{"compound": "bare ZrN(100) surface", "system": "ordered monolayer of the thiol C10H5F17S (R-SH → RS* + ½ H2, R = 1H,1H,2H,2H-perfluorodecyl), 3.18 molecules per nm², 2 per cell", "method": "rev-vdW-DF2", "remark": "this kind of calculation missed its lab check; such tilts were far too large", "mean tilt of the tails from the surface normal [degrees]": 38.5}
{"compound": "the gas-phase dissociative ionization e⁻ + CrO2(NEtMe)2 → CrO2(NEtMe) + NEtMe⁺ (rearranged) + 2 e⁻", "method": "ωB97M-V//ωB97X-D3(BJ)", "remark": "not checked against measurements; the double hybrid and the other functionals disagree", "thermochemical threshold energy at 0 K [eV]": 7.31}
{"compound": "an interstitial O2 molecule in amorphous In-Ga-Zn oxide (In:Ga:Zn = 1:1:2)", "system": "at a site beside a void where it rests at charge 0 as a triplet O2 molecule, with O bonded to Zn at 2.38 Å, Zn at 2.41 Å, and O bonded to no metal", "method": "HSE06 (relaxed in HSE06)", "remark": "a learned potential made the glass; not checked against measurements, and a related check on crystals missed; one site in one model", "transition level below conduction band (0/-2) [eV]": 0.71, "transition level below conduction band (0/-1) [eV]": 0.65, "transition level below conduction band (-1/-2) [eV]": 0.77}
{"compound": "tetragonal rutile stannic oxide", "system": "Sn-site Re, net spin 1 μB at charge +2 and 2 μB at charge +1", "method": "HISS", "remark": "such values missed their lab check", "vertical emission energy if radiative (electron capture at charge +2) [eV]": 1.02, "vertical photoionization energy (electron release from charge +1) [eV]": 2.94, "vertical emission energy if radiative (hole capture at charge +1) [eV]": 1.11, "vertical photoionization energy (hole release from charge +2) [eV]": 3.03}
{"compound": "(101)-oriented alpha-cristobalite SiO₂ with a silanol number of 4.9 OH/nm2 (all single silanols)", "system": "reaction Mg-O-H* + InMe3 → Mg-O-InMe2* + CH4 (next cycle's ligand exchange; following O-H* + MgCp2 → O-Mg(C5H5)* + CpH and then O-Mg(C5H5)* + H2O → O-Mg(OH)* + CpH; the grafted Mg is bonded to two O and one OH of the surface), 1.63 nm² cell", "method": "rev-vdW-DF2//r²SCAN+rVV10", "remark": "not checked against measurements; the reference surface relaxed to a lower form; the starting fragment isn't quite the equation's", "adsorption energy before reaction (negative if bound) [eV]": -0.94, "reaction energy (from the separated reactants to the separated products) [eV]": -2.08, "reaction energy (from the separated reactants to the adsorbed products, before desorption) [eV]": -2.15, "desorption energy of the gaseous product [eV]": 0.07}
{"compound": "reaction IrCp(CO)2* → Ir(CO)2* + (Cp)* on Ir(211) precovered with 7.7 CO per nm²", "system": "1.82 nm² cell", "method": "harmonic transition-state theory on r²SCAN+rVV10//rev-vdW-DF2", "remark": "the same calculation in rev-vdW-DF2 missed its lab check on clean surfaces' barriers; the saddle has no imaginary mode on a rigid slab; may be too fast, as any rise to the separated fragments isn't counted", "log10 of the reaction probability per collision from the gas (300 °C, if the layer doesn't block it)": 0.0}
{"compound": "a-SiOₓ (x = 1.75, Si₄₀O₇₀ model)", "system": "one N2 molecule, at one cell's bottleneck, in a ring of 7 Si and 6 O atoms, centred 2.13 Å from the nearest atom of the undisturbed glass, closest contact N to O 2.56 Å", "method": "rev-vdW-DF2 on r²SCAN+rVV10 geometries", "remark": "not checked against measurements; the glass is a bond-switching model", "barrier to permeation (highest point of the easiest path through the glass, relative to the free gas) [eV]": 1.39, "barrier to diffusion (highest point of the easiest path through the glass, relative to the lowest site) [eV]": 1.67}
{"compound": "H interstitial in amorphous In-La-O (In:La = 5:1)", "system": "mean over sites", "method": "HISS", "remark": "a learned potential made the glass; not checked against measurements", "transition level below conduction band (+1/-1, counting only the hydride at -1) [eV]": -0.71}
{"compound": "clean (110) surface of GaAs", "system": "reaction Al(CH3)3(g) → Al(CH3)2* + CH3* (dissociative adsorption; Al(CH3)2 goes to the Ga atom and CH3 to the As atom) at two top atoms that face each other across a trough (bare Ga and bare As), 1.35 nm² cell", "method": "r²SCAN+rVV10", "Al-Ga distance at the transition state (a bond that the reaction forms) [Å]": 2.52, "C-As distance at the transition state (a bond that the reaction forms) [Å]": 2.40, "Al-C distance at the transition state (a bond that the reaction breaks) [Å]": 3.19, "lower bound on the transition state's imaginary frequency [cm-1]": 395}
{"compound": "pristine MgO(100)", "system": "one impact of a neutral 25 eV Ar atom, incident along the normal, on a line that passes 0.62 Å from O at the top and 1.48 Å from Mg at the top, slab at 0 K, depths below the host's highest atom, negative above it", "method": "r²SCAN molecular dynamics", "remark": "the total energy wasn't well conserved; one trajectory, not a mean", "gain in potential energy (at 84.4 fs) [eV]": 18.53, "gain in potential energy (at 122.9 fs) [eV]": 9.77, "gain in potential energy (at 136.2 fs) [eV]": 8.09, "gain in potential energy (at 148.5 fs) [eV]": 8.06, "gain in potential energy (at 172.2 fs) [eV]": 8.43, "gain in potential energy (at 214.6 fs) [eV]": 7.90}
{"compound": "clean α-Al₂O₃(0001)", "system": "Cl atom (bonded to P; one of 3 alike) of intact adsorbed PCl3, coverage 0.73 per nm²", "method": "r²SCAN on r²SCAN+rVV10 geometries", "remark": "at best metastable, as a reacted form is lower; less sure, as electrons probably drifted into a level that the hole pulls down", "Bader charge of Cl (with the core hole, counting its charge) [e]": 0.10, "adsorbate's gain of Bader electrons with the core hole (which overstates the charge transfer)": 0.19}
{"compound": "cubic yttria", "space_group": "Ia3̄", "system": "O-site N complexed with a vacancy on the Y sublattice, charge +1, spin 1/2, on the Y site with 6 O at a mean 2.28 Å, about C1 symmetry, nucleus: O with 1 N at 1.36 Å and 3 Y at 2.43 to 2.74 Å, 1.36 Å from the atom with the most spin, mean of 2 alike", "method": "r²SCAN on HSE06 geometries", "remark": "in a test radical the isotropic part was over 25% off the all-electron value", "isotropic ¹⁷O hyperfine coupling a [MHz]": -25.5, "axial ¹⁷O hyperfine coupling b (A∥ = a + 2b) [MHz]": -26.3}
{"compound": "gallium(III) nitride", "space_group": "P6₃mc", "system": "ordered substitutional alloy with B occupying 1/8 of the Ga sites, wurtzite structure, neutral Ga7BN8 cell of symmetry P3m1", "method": "r²SCAN", "mean lattice constant a (of the host's cell) [Å]": 3.115, "mean lattice constant c (of the host's cell) [Å]": 5.055}
{"compound": "Al–Sb oxidation by H₂O₂(aq) in AlSb modeled as the AlCl₂(H₂O)-SbH₂ cluster", "system": "3 further explicit waters, etchant at 1 mol/L, multistep oxidation", "method": "ωB97M-V/C-PCM//B3LYP-D4", "remark": "this method missed its lab check; includes the metal's uptake of water; the metal may hold too few waters", "Gibbs energy of the reactant complex relative to the separated reactants (25 °C) [kJ/mol]": 3.9, "Gibbs energy of the first transition state relative to the separated reactants (Al-O forms, 25 °C) [kJ/mol]": 11.4, "Gibbs energy of the intermediate relative to the separated reactants (with the bond whole and a new group other than water on the metal, 25 °C) [kJ/mol]": -0.8, "Gibbs energy of the second transition state relative to the separated reactants (Sb-O forms, Al-Sb breaks, O-O breaks and H transfer, 25 °C) [kJ/mol]": 33.3, "Gibbs energy of the product complex relative to the separated reactants (25 °C) [kJ/mol]": -431.7}
{"compound": "reaction MoP* → Mo* + P* on Mo/N-terminated β-Mo2N(001)", "method": "optB88-vdW//rev-vdW-DF2", "remark": "the same calculation in rev-vdW-DF2 missed its lab check", "activation barrier from the adsorbed reactant [eV]": 0.51}
{"compound": "the reaction Ru(acac)2(CO)2* → Ru(acac)(CO)2* + acac* on Ru(0001) precovered with 7.5 O per nm²", "system": "1.59 nm² cell, acac: acetylacetonate", "method": "optB88-vdW//rev-vdW-DF2", "remark": "the same calculation in rev-vdW-DF2 missed its lab check on clean surfaces' barriers; only an estimate, as no saddle converged", "activation barrier from the adsorbed reactant [eV]": 0.78}
{"compound": "fourth transition state in the aqueous cleavage of the Si-Si bond of SiH2(OH)-SiH3 (a cluster model of silicon) by HF2⁻ with NH4⁺", "system": "3 further explicit waters, etchant at 1 mol/L, its parts already together, associative path; at this point: H transfer", "method": "B3LYP-D4/C-PCM", "Si-Si distance (bond to the leaving group) [Å]": 4.332, "magnitude of the imaginary frequency [cm-1]": 794}
{"compound": "a free-standing (100) film of 6 cation layers cut from polar orthorhombic (Pca21) Hf0.5Zr0.5O2", "system": "polar axis c, Hf and Zr in alternate planes, 1×2 cell, bare, doped with 1 Be for Hf and 1 O vacancy per 51 Å² cell, dopants in the middle layers", "method": "r²SCAN+rVV10", "remark": "not checked against measurements; the doped film is only metastable; includes a rearrangement of a face; its sign can depend on which middle layer the dopants took", "change on doping in the vacuum-level step (face with the higher vacuum level before doping minus face with the lower vacuum level before doping) [eV]": 0.61}
{"compound": "GaP (F-43m) with C on 6.25% of the P sites (1.5×10²¹ cm⁻³)", "system": "periodic array of neutral dopants, at the undoped r2SCAN lattice, no spin-orbit coupling", "method": "LAK on r²SCAN geometries", "remark": "the same calculation in HSE06 missed its lab check", "optical effective mass of the holes [m_e]": 0.528, "unscreened plasma energy [eV]": 2.01}
{"compound": "InGaZnO₄ (amorphous)", "system": "reaction Ga-O + NH3 → Ga-NH2 + H-O of one molecule with one Ga-O bond, at one 1.84 Å bond picked as typical, with the attacked Ga bonded to 4 O, and the leaving O to 2 Ga and 1 Zn at angles of 111° and 113° to the bond", "method": "transition-state theory on r²SCAN+rVV10", "remark": "not checked against measurements; a learned potential made the glass; other bonds change too; the search is unsure in glasses with a metal; includes the molecule's move from another atom, where it may react more easily; the attacked bond doesn't fully break; no tunnelling or back reaction", "log10 of the rate constant in s⁻¹ (once the molecule is beside the bond, 400 °C)": 2.4, "log10 of the rate constant in s⁻¹ (once the molecule is beside the bond, 900 °C)": 7.1}
{"compound": "amorphous oxide of Ga and Zn in the atomic ratio 1:1", "system": "Zn atom (bonded to 4 O at 1.94 to 2.14 Å) (the higher in coupling of 2 such), defect-free, quenched sample 4", "method": "r²SCAN", "remark": "such values missed their lab check; a learned potential made the glass", "quadrupole coupling C_Q of ⁶⁷Zn [MHz]": 18.3, "field-gradient asymmetry η": 0.46}
{"compound": "In dangling bond (back-bonded to two As and one O) near the HfO₂/In-terminated InAs(001) interface", "system": "0.3 Å into the InAs from interface 1, the upper cation-terminated (001) face of InAs against HfO2, total charge +1, reaction: In-H → bare In + H in a nearby bond", "method": "HSE06 + transition-state theory with a kT/h prefactor", "remark": "one path at one site in one model; the bonds that change differ from those named; an end point may not be fully relaxed; not checked against measurements", "log10 of the zero-point-corrected reverse rate per second (at 125 °C)": 9.1, "log10 of the zero-point-corrected reverse rate per second (at 400 °C)": 10.9}
{"compound": "3C-silicon carbide", "space_group": "F4̄3m", "system": "C-site Cu, charge +2, 1 unpaired electron, no free-carrier scattering", "method": "r²SCAN + T-matrix and Boltzmann transport", "remark": "this method missed its lab check on dopants that give free carriers; the defect's scattering is probably a little low; leaves out scattering by the defect's spin or reorientation; may not be converged in the phonon mesh; rough, as its electronic state depends on the k-points", "threshold defect concentration (lowering the lattice thermal conductivity at 300 K by 10%) [cm⁻³]": 1.4e+18, "threshold defect concentration (lowering the lattice thermal conductivity at 300 K by 50%) [cm⁻³]": 2.6e+19}
{"compound": "aqueous reaction SiF₃-NHSi(OH)₃ + F⁻ (Si–N cleavage, SiN_x cluster model)", "system": "3 further explicit waters, etchant at 1 mol/L, associative path", "method": "ωB97M-V/SMD//B3LYP-D4", "remark": "this method missed its lab check", "Gibbs energy of the third intermediate relative to the separated reactants (adduct, 25 °C) [kJ/mol]": -59.5, "Gibbs energy of the fourth transition state relative to the separated reactants (Si-N breaks, 25 °C) [kJ/mol]": -42.0, "Gibbs energy of the product complex relative to the separated reactants (25 °C) [kJ/mol]": -58.2}
{"compound": "amorphous 3:2:1 indium-gallium-zinc oxide", "system": "In atom (bonded to 6 O at 2.11 to 2.42 Å), defect-free, quenched sample 7", "method": "r²SCAN", "remark": "such values missed their lab check, which had only other elements; a learned potential made the glass", "quadrupole coupling C_Q of ¹¹⁵In [MHz]": -103, "field-gradient asymmetry η": 0.70}
{"compound": "initially bare TiN(100), then modified (N replaced by 3 F: 2.8 per nm²)", "system": "recoil ejection of Ti from the surface, kick along the outward normal to the Ti atom, which has 1 Ti-N and 4 Ti-F bonds to the surface and lies 0.20 Å below the highest atom, 0.71 nm² cell at 0 K", "method": "PBEsol on r²SCAN geometries", "remark": "not checked against measurements; the free atom's calculated spin isn't the real one's", "frozen-atom removal energy (to take neutral Ti far away with every atom frozen) [eV]": 11.85}
{"compound": "C-type dysprosia", "system": "interstitial Ru, with the pure elements as reservoirs", "method": "rev-vdW-DF2 with HSE06 band edges", "remark": "a lower state may be missing; the guest's 4f shell is frozen; not checked against measurements", "formation energy with Fermi level in mid gap [eV]": 3.23, "most stable charge with Fermi level in mid gap [e]": 2}
{"compound": "Ta₃N₅ (amorphous)", "system": "reaction Ta-N + H2 → Ta-H + H-N of one molecule with one Ta-N bond, at one 2.18 Å bond picked as typical, with the attacked Ta bonded to 6 N, and the leaving N to 3 Ta at angles of 92° and 95° to the bond", "method": "PBE0-D3(BJ) on r²SCAN+rVV10 geometries", "remark": "barely checked against measurements; a learned potential made the glass; probably about 0.2 eV too low, to judge by coupled cluster on molecules; the search is unsure in glasses with a metal; includes the molecule's move from another atom, where it may react more easily; the attacked bond doesn't fully break", "activation barrier (from the molecule's lowest state beside the bond) [eV]": 0.66}
{"compound": "amorphous In-Ga-Zn oxide (In:Ga:Zn = 1:3:2)", "system": "interstitial H (charge -1; with two electrons trapped on metals)", "method": "r²SCAN", "remark": "not checked against measurements; a learned potential made the glass; with the core hole its sign may differ; some sites may ionize in a larger cell; some sites include a lasting rearrangement of the glass; most sites are probably less stable than at charge +1", "scatter (1σ) of the initial-state O 1s binding-energy shift (among 33 sites, each averaged over the O other than a hydroxyl's within 4 Å of the defect, relative to the same atoms without it) [eV]": 0.09}
{"compound": "gaseous GeH2(SMe2)", "system": "name: (dimethyl sulfide)dihydridogermanium", "method": "binary-encounter-Bethe (BEB) theory on G0W0 levels//ωB97X-D3(BJ)", "remark": "not checked against measurements", "total electron-impact ionization cross section at 8 eV [Å²]": 0.0242, "total electron-impact ionization cross section at 10 eV [Å²]": 0.793, "total electron-impact ionization cross section at 12 eV [Å²]": 2.03, "total electron-impact ionization cross section at 15 eV [Å²]": 4.04, "total electron-impact ionization cross section at 20 eV [Å²]": 7.65, "total electron-impact ionization cross section at 30 eV [Å²]": 12.3}
{"compound": "TeO₂ (amorphous)", "system": "reaction Te-O + HF → Te-F + H-O of one molecule with one Te-O bond, at one 1.89 Å bond picked for a low transition state, with the attacked Te bonded to 4 O, and the leaving O to 2 Te at an angle of 107° to the bond", "method": "rev-vdW-DF2 on r²SCAN+rVV10 geometries", "remark": "the same calculation in r2SCAN+rVV10 missed its lab check on reaction energies; a learned potential made the glass", "reaction energy (from the free gas and the empty glass, negative if favourable) [eV]": -0.57}
{"compound": "AlF₃/α-AlF₃(011̄2) with one AlF₃ unit added", "system": "ligand transfer F* + BCl3 → Cl* + BFCl2, which hands Cl to the added Al atom (originally bonded to 5 F; already with 1 Cl in place of as many F), 1.92 nm² cell", "method": "r²SCAN+rVV10", "remark": "the saddle may be that of another motion", "zero-point correction to the activation barrier (from the adsorbed state) [eV]": -0.01, "zero-point correction to the transition-state energy (relative to the separated reactants) [eV]": 0.02}